At the r²SCAN+rVV10 level, Mg₂NbIr (F4̄3m) shows a theoretical width of the largest electronic gap close to E_F of 0.560 eV and a theoretical energy of the lowest unoccupied state relative to the highest occupied state of 0.560 eV.
According to WC, the (100) surface of HfTi2Ga2 (P4/mbm) (10.8 Å film) has a theoretical E_gap of 0.00 eV.